Computed values

| crystal | case | method | remark | stable charge with the Fermi level at the VBM of Si0.25Ge0.75 [e] | stable charge with the Fermi level at the CBM of Si0.25Ge0.75 [e] |
|---|---|---|---|---|---|
| a Ge dangling bond (backed by two Ge and one Si) with N in place of the Ge near the interface of SiO2 on relaxed Si0.25Ge0.75(001) | 0.5 Å into the Si0.25Ge0.75 from interface 2 | TASK | one site in one model; shallow levels aren't counted | 0.00 | -2 |